According to r2SCAN ΔSCF on r2SCAN+rVV10 geometries, a surface Zn atom (bonded to 3 O, and to Cl of the adsorbate; 0.1 Å above the adsorbate-free surface's top heavy atom; one of 4 alike) beside the adsorbed product of the step HfCl3* → HfCl2* + Cl* (earlier: HfCl4 dissociates at its bond to Cl) on adsorbate-free wurtzite-type ZnO(10$\bar{1}$0) (surface coverage 0.75 nm⁻²) (remark: its lab check passed, but had no case like this; its calibration, in a metal, may not carry over; the product may have lower forms) has a Zn 2p3/2 core-electron binding energy (CEBE) from the adsorbate-free substrate's vacuum level on a scale anchored to one measured line of 1026.77 eV.
According to r2SCAN ΔSCF on r2SCAN+rVV10 geometries, a surface Zn atom (bonded to 3 O; 1.7 Å below the adsorbate-free surface's top heavy atom) beside intact adsorbed SiMe3(NHSiMe3) on bare amorphous InGaZnO4 (coverage 0.86 per nm²) (remark: its lab check passed, but had no case like this; one small patch, and a learned potential made the glass; its calibration, in a metal, may not carry over; a bond of the surface opens) has a Zn 2p3/2 core-electron binding energy (CEBE) from the adsorbate-free substrate's vacuum level on a scale anchored to one measured line of 1028.03 eV.